First-principles data

Compound & Symmetry & Method & Atomic volume [A^3/atom] \\
\hline
orthorhombic MgTiZnGa & #47 & HSE06 & 16.2 \\